Computed values

La6SiP2Te3 (C2/m, no. 12) | r2SCAN+rVV10 | atomic volume 31.1 Å^3/atom
Ti4Zn5Al2 (P2/m) | r2SCAN | atomic volume 15.6 Å^3/atom
ZnCuBa2 (Amm2, no. 38) | r2SCAN | atomic volume 34.8 Å^3/atom
Ra3SrZn2W2O12 (R3m) | r2SCAN | atomic volume 13.7 Å^3/atom
Ca2AuZn2 (C2/m) | r2SCAN | atomic volume 23.2 Å^3/atom
Rh3Zr2Sc (P4/mmm, no. 123) | r2SCAN | atomic volume 17.3 Å^3/atom
HfAgNaTe3 (P21/m, no. 11) | r2SCAN+rVV10 | atomic volume 27.8 Å^3/atom
Sn8RhSr2 (P4/mmm, no. 123) | r2SCAN | atomic volume 26.3 Å^3/atom